Computed values

compound & space group & method & bulk modulus [GPa] \\
\hline
rhombohedral CaGeSi & R3m, rhombohedral & DFT (PBE) & 56 \\